Formula & System & Functional & Remark & Harmonic vibrational frequency [cm^-1] \\
\hline
low-cristobalite SiO2(101) (single-silanol coverage: 4.9 nm⁻²) & band of the antisymmetric B-Cl stretch of Cl bonded to B (mixed with the skeletal bend at B bonded to two Cl and O; one mode per cell) at the reacting site after the step O-SiMe3* + BCl3 → O-BCl2* + SiMe3Cl (earlier: SiMe3(NMe2) binds at O-H and loses NMe2 as HNMe2), lateral cell size 1.6 nm² & r2SCAN+rVV10 & such values missed their lab check in r2SCAN+rVV10; the product may have lower forms & 900 \\